Computed values

* CdV2Te4 in C2/m: HSE12 density of states within about 0.2 eV of the Fermi level 0.102 states/eV per atom, spin polarisation near the Fermi level 22.13 %, largest spin moment on one atom 2.299 μB
* 1T-MnSe2, +2.25% biaxial strain in the (0001) plane: HSE06 density of states within about 0.2 eV of the Fermi level 0.242 states/eV per atom, spin polarisation near the Fermi level 84.78 %, largest spin moment on one atom 3.856 μB; vs experiment: unstrained MnSe2 (pyrite, Pa-3): ordered moment 5 μB (for Mn)